r2SCAN predicts that ordered Ge₁.₅Sn₁.₅N₄ (P-6) has a V/N of 14.3 Å3/atom.

SevenNet-l3i5 (machine-learned potential) predicts that a (110)-oriented surface of zinc-blende gallium nitride (F-43m) (7.9 Å slab) has a surface energy σ of 1.67 J m-2.